Simulation summary

TiCrIrZn in F-43m, (110) surface, 6.4 Å film
functional: DFT-LDA
density of states within about 0.2 eV of the Fermi energy: 0.845 states/eV per atom
spin polarization P close to the Fermi level: -9.14 %
largest atomic spin magnetic moment: 3.093 μB

Ge2Te3 in No. 166, (11-20)-oriented surface, 8.1 Å thick layer
functional: r2SCAN meta-GGA
remark: doubtful: this method may have relaxed the cell to another structure than the given one
E_vac − E_CBM: 4.4 eV

C2Zr3 in No. 166, (11-20)-oriented surface, 9.9 Å thick layer
functional: r2SCAN+SOC
γ_surf: 2.7 J/m2

Mg3Rh4V in No. 123, (110)-oriented surface, 6.5 Å thick layer
functional: DFT (PBEsol)
density of states within about 0.2 eV of the Fermi energy: 0.841 states/eV per atom
largest atomic spin magnetic moment: 0.000 μB

Mo5Sb4 in I4/m, Si substituting for Sb, 1 in 12
functional: HSEsol
density of states within about 0.4 eV of the Fermi energy: 0.410 states/eV per atom

Al2WZn in No. 119, (100)-oriented surface, 3.7 Å thick layer
functional: DFT-LDA
remark: doubtful: it includes the strain energy of another functional's geometry
γ_surf: 2.4 J/m2

Ni5Al3 in Cmmm, Au substituting for Ni (next to 6 Al and 6 Ni), 1 in 20
functional: r2SCAN meta-GGA
unit-cell parameter a: 6.659 Å
lattice parameter b: 7.420 Å
unit cell dimension c: 3.755 Å
avg. dopant–NN distance (12 neighbors): 2.621 Å
relative variation of the volume per atom: 2.254 %

Ag2Au3In3 in No. 193, Ag-site Cd (Cd_Ag), 1 of 8 replaced
functional: r2SCAN meta-GGA
substitution energy: -0.1 eV

NTi3 in No. 167, (10-10)-oriented surface, 4.4 Å thick layer
functional: HSE06 hybrid DFT
density of states within about 0.2 eV of the Fermi energy: 0.509 states/eV per atom

Al3Ca3Ge2Pd in No. 189, (10-10)-oriented surface, 6.0 Å thick layer
functional: r2SCAN meta-GGA
average nearest-neighbor distance: 2.785 Å
separation of the film's two opposite outermost atomic planes: 5.241 Å
minimum interatomic distance: 2.673 Å

CrPt9Sc2 in No. 123, neutral Pt vacancy defect (Vac_Pt) (site 1 of 4), 24-atom simulation cell, with respect to the elemental phases
functional: r2SCAN meta-GGA
defect formation enthalpy ΔHf: 2.0 eV

Mn3Ga4 in R-3m, (0001) surface, 13.0 Å film
functional: r2SCAN meta-GGA
remark: doubtful: it includes the strain energy of another functional's geometry
γ_surf: 1.4 J/m2

STe4Zn5 in No. 8, Te-site I (I_Te) (site 2 of 2), 1 of 12 replaced
functional: DFT (PBEsol)
substitution energy: 1.0 eV

CoCu3O8Pd4 in No. 166
functional: r2SCAN meta-GGA
density of states within about 0.4 eV of the Fermi energy: 0.412 states/eV per atom
spin polarization P close to the Fermi level: -22.07 %
largest atomic spin magnetic moment: 0.803 μB

Sc2IrBiO8 in Cmmm, neutral Ir-on-Sc antisite, 24-atom cell, from the pure elements
functional: SevenNet-l3i5 (machine-learned potential)
remark: not the ground state
defect formation enthalpy ΔHf: 6.9 eV

AsBi2PSc4 in No. 10, neutral Sc vacancy defect (Vac_Sc) (next to 2 As, 3 Bi and 1 P), 32-atom simulation cell, with respect to the elemental phases
functional: mBEEF
remark: doubtful: it includes the strain energy of another functional's geometry
defect formation enthalpy ΔHf: 3.4 eV

BiC2La6Sb in No. 225
functional: r2SCAN+SOC
theoretical band gap Eg: 0.0 eV

Al5As5GaP in No. 25, neutral As vacancy defect (Vac_As) (site 2 of 5), 24-atom supercell
functional: r2SCAN meta-GGA
mean radial shift ⟨Δr⟩ of the defect's first neighbours (negative if inward): -0.154 Å
largest host-atom relaxation distance: 0.976 Å

Nb5Se4 in No. 87, Nb-site Sn (Sn_Nb) (12-fold site), 1 of 15 replaced
functional: r2SCAN+SOC
density of states within about 0.4 eV of the Fermi energy: 0.558 states/eV per atom

Mo2Ta3 in No. 166, Ta-site vanadium (next to 7 Mo and 7 Ta), 1 of 21 replaced
functional: r2SCAN meta-GGA
density of states within about 0.4 eV of the Fermi energy: 0.747 states/eV per atom

CaIn2Ni, slab model of the (001) surface, thickness: approx. 8 Å
functional: AM05
density of states within about 0.2 eV of the Fermi energy: 0.698 states/eV per atom

ZnSe in R3m, (11-20) surface, 10.0 Å film
functional: HSE06 hybrid DFT
VBM depth below vacuum: 6.4 eV
measured: ZnSe (F-43m): ionisation energy = 6.76 eV

InSc7 in No. 225, neutral Sc vacancy defect (Vac_Sc) (next to 12 Sc), 32-atom supercell
functional: r2SCAN meta-GGA
mean radial shift ⟨Δr⟩ of the defect's first neighbours (negative if inward): 0.033 Å
largest host-atom relaxation distance: 0.033 Å

SbSnTi in No. 70, (010)-oriented surface, 12.1 Å thick layer
functional: DFT (PBEsol)
density of states within about 0.2 eV of the Fermi energy: 0.706 states/eV per atom